Si dangling bond (backed by three O) near the interface of SiO2 on Si(001) under 1.5% biaxial tension, 3.6 Å into the amorphous SiO2 from interface 2, total charge 0, reaction: Si• + H2 → Si-H + H
functional: DFT-r2SCAN
remark: one path at one site in one model; the same calculation in HSE06 missed its lab check
Ea (forward): 0.47 eV
activation energy for the reverse reaction, Ea,r: 0.07 eV
energy difference between final and initial states, E_f − Ei: 0.40 eV